Formula; Symmetry; Case; Theory; Remark; Result
Al₂Zr₂TeSe; P4mm; -; PET-OMat-S (machine-learned potential); -; energy of formation -0.3 eV/atom
La2Pd4GaAl3; P-4m2; -; GGA-PBEsol; -; "density 7.380 g/cm³; mean distance to the nearest neighbour 2.661 Å; lattice constant a 4.409 Å; lattice constant c 9.888 Å; mean distance from the Pd site to its first shell of neighbours 2.521 Å"
SnTe₃; P4/mmm; -; r2SCAN+SOC; doubtful; density of states within about 0.2 eV of the Fermi level 0.503 states/eV per atom
Mn2CrGeS6; R3; +1.5% uniaxial strain along [0001]; PBEsol+DMFT; -; "largest lasting moment of a d shell in the paramagnet 2.905 μB; largest instantaneous moment of a d shell 3.191 μB"